First-principles data

1. monoclinic SnPb2O6 (#12): PBEsol density 9.039 g/cm³, mean distance to the nearest neighbour 2.099 Å, lattice constant a 12.48 Å, lattice constant b 3.435 Å, lattice constant c 5.620 Å, β of the conventional cell 106.5 °
2. InP: GW (G₀W₀@PBEsol) calculated band gap 1.15 eV; vs experiment: band gap = 1.35 eV (300 K)
3. NbWSe4, sheet: PBEsol work function 5.39 eV
4. tetragonal CdTeMoO6 (#113), -1.5% (001) biaxial strain: GLLB-SC hole mass (harmonic mean over directions) 5.914 m_e
5. orthorhombic ordered PtGe0.5Si0.5 (#26): PBEsol density of states within about 0.2 eV of the Fermi level 0.240 states/eV per atom
6. orthorhombic EuSrGd4O8 (#26): PBE+U volume 15.6 Å³/atom
7. orthorhombic Ti3CN2 (#63): PET-OMat-S (machine-learned potential) formation energy -1.51 eV/atom
8. LaVTe4 (P2/m): HSE06 calculated band gap 0.00 eV
9. Ba3SO6, sheet: PBE ionization energy 4.41 eV
10. Zn2SSe (P3m1), -1% uniaxial strain along [0001]: Stillinger-Weber (force field) energy relative to the unstrained cell 0.604 meV/atom, uniaxial stress, positive in tension -0.926 GPa
11. rhombohedral Li2TaNbO6 (#148): PBEsol lattice constant a 5.166 Å, lattice constant c 13.73 Å, density 6.025 g/cm³, mean distance to the nearest neighbour 1.982 Å, shortest distance from Ta to its first shell of neighbours 1.984 Å, longest distance from Ta to its first shell of neighbours 1.984 Å
12. monoclinic CuIn4 (#12), under 6 GPa: PBEsol volume 20.4 Å³/atom